Simulation summary

DD-r²SCAN run on c-Si, substitutional Zn dopant complexed with the Cu interstitial (Zn_Si–Cu_i), in its lowest form at each charge finished: transition level above valence band (0/-1) = 0.36 eV, pressure coefficient of the transition level's height above the valence band (0/-1) = -5 meV/GPa, pressure coefficient of the transition level's depth below the conduction band (0/-1) = -12 meV/GPa
G₀W₀@r²SCAN + r²SCAN relaxation energies run on cubic Y2O3, Si dopant on an O site (SiO) (remark: an unsure finite-size correction; a charge may not be stable; the host's gap may be too narrow; the carriers probably lie mostly on the host's atoms; not converged with the cell's size; not checked against measurements) finished: transition level above valence band (+5/+4) = 2.07 eV
r²SCAN+rVV10 run on Cl on Se's site in free-standing monolayer 1T-HfSe2 (remark: a shallow level, mostly set by the cell's size; depends on the cell's size; such values missed their lab check) finished: transition level above valence band (+1/0) = 0.76 eV, transition level below conduction band (+1/0) = 0.19 eV, transition level relative to the vacuum level (+1/0) = -5.14 eV
DD-r²SCAN run on wurtzite GaN in P63mc, no. 186, Ni dopant on a Ga site (NiGa), net spin 3 μB at charge 0 and 2 μB at charge -1 finished: transition level above valence band (0/-1) = 1.80 eV, transition level below conduction band (0/-1) = 1.89 eV
r2SCAN run on 4H-SiC in P63mc, no. 186, Cl dopant on a C site (ClC), on the hexagonal site of C, net spin 1 μB at charge +2 and 0 μB at charge +1 (remark: the spin is unsure; this method missed its lab check) finished: transition level above valence band (+2/+1) = 1.78 eV, transition level below conduction band (+2/+1) = 0.83 eV
r2SCAN run on wurtzite AlN, Ge dopant on an Al site complexed with the H interstitial (Ge_Al–H_i), in its lowest form at each charge (remark: the pair may not be bound; not checked against measurements) finished: transition level above valence band (+2/0) = 2.08 eV, pressure coefficient of the transition level's height above the valence band (+2/0) = -9 meV/GPa, pressure coefficient of the transition level's depth below the conduction band (+2/0) = 51 meV/GPa
r²SCAN with HSE06 band edges run on monoclinic ZrO2, Ti dopant on a Zr site (TiZr) (remark: less sure for a partly filled d or f shell; a charge may not be stable; the host's gap may be too narrow; this method missed its lab check) finished: transition level above valence band (-1/-2) = 4.92 eV, transition level below conduction band (-1/-2) = 0.28 eV
r²SCAN+rVV10 run on N_Mo point defect in suspended monolayer MoSi2N4 (remark: such values missed their lab check) finished: transition level above valence band (-1/-2) = 2.17 eV, transition level below conduction band (-1/-2) = -0.27 eV, transition level relative to the vacuum level (-1/-2) = -3.30 eV